r2SCAN-D4//ωB97X-D3(BJ) gives the gas-phase dissociative electron attachment e⁻ + ZrCl4(py) → ZrCl3(py)⁻ (rearranged) + Cl (py: pyridine) (remark: not checked against measurements) a thermodynamic threshold (T = 0 K) of 2.49 eV. r2SCAN+rVV10 gives the reaction Zn-O + H2O → Zn-OH + H-O of one molecule with one Zn-O bond in Zn<sub>2</sub>SiO<sub>4</sub> glass (one representative site: d(Zn–O) = 2.07 Å, attacked Zn neighbors 5 O, leaving O neighbors 1 Si + 3 Zn, ∠Zn–O–X = 96°, 117°, 121° from this bond) (remark: barely checked against measurements; a learned potential made the glass; other bonds change too; probably about 0.2 eV too low, to judge by coupled cluster on molecules; the search is unsure in glasses with a metal; a higher saddle may lie on the way) a barrier height ΔE‡ relative to the infinitely separated molecule and glass of 1.13 eV and a barrier height from the molecule's lowest-energy configuration adjacent to the bond of 0.65 eV. RPBE//r2SCAN+rVV10 predicts that the reaction GaCl3 → GaCl2* + Cl* on clean TiN(100) surface (1.16 nm² surface unit cell) (remark: r2SCAN+rVV10 missed its lab check on barriers; a higher saddle may lie on the way; other bonds change too; the adsorbed molecule has a nearly broken bond; the saddle may be that of another motion) has an E<sub>TS</sub> − E<sub>IS</sub>, with the adsorbed state as initial state (IS) of 0.67 eV. PBE0-D3(BJ)//ωB97X-D3(BJ) predicts that the splitting of a free SiF<sub>2</sub>Br<sub>2</sub> molecule into neutral SiFBr<sub>2</sub> and F fragments (remark: not checked against measurements) has an energy required to break the bond at T = 0 K of 6.34 eV.